First-principles data

ordered Sn0.5Ge0.5Sb2Te4 in P2/m, #10, under uniaxial strain of +0.75% in the [100] direction by rev-vdW-DF2 -> atomic volume 32.0 A^3/atom